Simulation summary

formula	system	functional	remark	nearest-neighbor distance from the molecule's O to surface W [Å]	percentage elongation of the most stretched O-H bond of the adsorbate [%]	Bader net charge of the adsorbate [e]
bare W(110)	octylphosphonic acid adsorbed, 1.48 nm² cell	r2SCAN+rVV10	crowded by its periodic images	2.09	4	-0.16